First-principles data

Formula & System & Method & Ba–O coordination distance for the bound carboxyl group [Å] & r$_{min}$(Ba–O$_{water}$) [Å] & Greatest barium–oxygen bond length to an aqua ligand [Å] \\
\hline
[Ba(C$_3$H$_3$O$_4$)(H$_2$O)$_8$]⁺ in aqueous solution & capped square antiprismatic, singlet, ligand bound by 1 carboxyl O, protonated at carboxyl O; ligand, in any protonation state: malonate & B3LYP-D4/C-PCM with no outer waters & 2.787 & 2.828 & 2.941 \\